{"compound": "Cd4 S1 Se2 Te1(1 0 0) surface", "space_group": "I-42m", "system": "6.1 Å slab", "method": "PBEsol", "specific surface energy [J/m2]": 0.33}
{"compound": "Au1 Cs2 O4 Pd1(0 1 0) surface", "space_group": "Amm2", "system": "10.4 Å slab", "method": "SevenNet-l3i5 (machine-learned potential)", "specific surface energy [J/m2]": 0.16}
{"compound": "Cr3 V4(0 1 0) surface", "space_group": "Cm", "system": "4.3 Å slab", "method": "SevenNet-l3i5 (machine-learned potential)", "specific surface energy [J/m2]": 2.96}
{"compound": "Ag1 Cu4 Ni1(10-10) surface", "space_group": "P-3m1", "system": "6.7 Å slab", "method": "PBEsol", "specific surface energy [J/m2]": 1.64}
{"compound": "Al1 Ca1 Pt2 Sc1(1 0 0) surface", "space_group": "I-4m2", "system": "12.5 Å slab", "method": "rev-vdW-DF2", "remark": "doubtful: it includes the strain energy of another functional's geometry", "specific surface energy [J/m2]": 1.31}
{"compound": "Al1 In5(0 1 0) surface", "space_group": "Cmmm", "system": "13.2 Å slab", "method": "BEEF-vdW", "remark": "doubtful: it includes the strain energy of another functional's geometry", "specific surface energy [J/m2]": 0.32}
{"compound": "CaZnO2", "space_group": "P3121", "system": "(10-10) surface, 11.0 Å film", "method": "HSE06", "specific surface energy [J/m2]": 0.99}
{"compound": "Al3 As4 In1(11-20) surface", "space_group": "P3m1", "system": "10.2 Å slab", "method": "PBEsol", "specific surface energy [J/m2]": 0.63}
{"compound": "Ba4 Mg5 Y1(1 1 0) surface", "space_group": "P4/mmm", "system": "5.8 Å slab", "method": "optB88-vdW", "remark": "doubtful: it includes the strain energy of another functional's geometry", "specific surface energy [J/m2]": 0.68}
{"compound": "TiAg4", "space_group": "I4/m", "system": "(100) surface, 16.1 Å film", "method": "EAM (force field)", "specific surface energy [J/m2]": 1.23}
{"compound": "Al3 In2 Pd1 Y3(10-10) surface", "space_group": "P-62m", "system": "6.2 Å slab", "method": "HISS", "remark": "doubtful: it includes the strain energy of another functional's geometry", "specific surface energy [J/m2]": 1.35}
{"compound": "Al1 Cu2 Ir1 Sc4(10-10) surface", "space_group": "R-3m", "system": "5.3 Å slab", "method": "HISS", "remark": "doubtful: it includes the strain energy of another functional's geometry", "specific surface energy [J/m2]": 1.69}
{"compound": "Y3ZnGa2", "space_group": "P4/mmm", "system": "(110) surface, 9.9 Å film", "method": "SevenNet-l3i5 (machine-learned potential)", "specific surface energy [J/m2]": 0.72}
{"compound": "Ag2 Pt3(10-11) surface", "space_group": "R-3m", "system": "9.6 Å slab", "method": "PET-OMat-S (machine-learned potential)", "specific surface energy [J/m2]": 1.41}
{"compound": "IrSi", "space_group": "P21/c", "system": "(100) surface, 8.4 Å film", "method": "MACE-MPA-0 (machine-learned potential)", "specific surface energy [J/m2]": 1.70}
{"compound": "Sc3Se2S2", "space_group": "C2/m", "system": "(001) surface, 6.4 Å film", "method": "PET-OMAD-S (machine-learned potential)", "specific surface energy [J/m2]": 0.52}
{"compound": "As1 In4 Sb3(0 1 0) surface", "space_group": "C2/m", "system": "10.4 Å slab", "method": "LDA", "remark": "doubtful: it includes the strain energy of another functional's geometry", "specific surface energy [J/m2]": 0.60}
{"compound": "Rh6CoPt2", "space_group": "C2/m", "system": "(100) surface, 16.2 Å film", "method": "r²SCAN", "specific surface energy [J/m2]": 2.61}
{"compound": "Pd5Ag", "space_group": "Cmmm", "system": "(010) surface, 17.6 Å film", "method": "r²SCAN", "specific surface energy [J/m2]": 1.72}
{"compound": "Ag2 Ge1 S4 Si1(1 1 0) surface", "space_group": "Pmn21", "system": "10.3 Å slab", "method": "LAK", "remark": "doubtful: it includes the strain energy of another functional's geometry", "specific surface energy [J/m2]": 0.18}
{"compound": "Mg2 Se2 Te3 Zn3(11-20) surface", "space_group": "R3m", "system": "8.5 Å slab", "method": "r²SCAN+D3(BJ)-ATM", "remark": "doubtful: it includes the strain energy of another functional's geometry", "specific surface energy [J/m2]": 0.42}
{"compound": "Ba2CaWO6", "space_group": "Fm-3m", "system": "(110) surface, 5.9 Å film", "method": "PET-OMAD-S (machine-learned potential)", "specific surface energy [J/m2]": 0.95}
{"compound": "Sc5CO5", "space_group": "C2/m", "system": "(100) surface, 9.4 Å film", "method": "AM05", "remark": "doubtful: it includes the strain energy of another functional's geometry", "specific surface energy [J/m2]": 2.48}
{"compound": "C1 Mo1 W1(10-10) surface", "space_group": "P-3m1", "system": "7.9 Å slab", "method": "r²SCAN+SOC", "specific surface energy [J/m2]": 3.11}
{"compound": "As2 Co1 Cr1(1 0 0) surface", "space_group": "Pmn21", "system": "3.5 Å slab", "method": "r²SCAN+rVV10", "remark": "doubtful: it includes the strain energy of another functional's geometry", "specific surface energy [J/m2]": 1.11}
{"compound": "Hf1 Mn3 Ta2(1 1 0) surface", "space_group": "P4/mmm", "system": "8.6 Å slab", "method": "PBEsol", "specific surface energy [J/m2]": 2.90}
{"compound": "AlB2-type HfB2", "space_group": "P6/mmm", "system": "(10-11) surface, 19.2 Å film", "method": "PBEsol", "specific surface energy [J/m2]": 3.28}
{"compound": "AcTlSe2", "space_group": "R-3m", "system": "(11-20) surface, 4.5 Å film", "method": "r²SCAN+SOC", "remark": "doubtful: it includes the strain energy of another functional's geometry", "specific surface energy [J/m2]": 0.46}
{"compound": "Co3 Nb2 Sn1(10-10) surface", "space_group": "P63/mmc", "system": "12.9 Å slab", "method": "r²SCAN", "specific surface energy [J/m2]": 2.65}
{"compound": "Cu1 V5(0 1 0) surface", "space_group": "Cmmm", "system": "18.0 Å slab", "method": "r²SCAN", "specific surface energy [J/m2]": 3.13}
{"compound": "Al1 Co3(1 1 0) surface", "space_group": "Fm-3m", "system": "7.9 Å slab", "method": "MACE-MPA-0 (machine-learned potential)", "specific surface energy [J/m2]": 2.03}
{"compound": "CsCl-type LuCd", "space_group": "Pm-3m", "system": "(110) surface, 10.2 Å film", "method": "HSE06", "remark": "doubtful: it includes the strain energy of another functional's geometry", "specific surface energy [J/m2]": 1.13}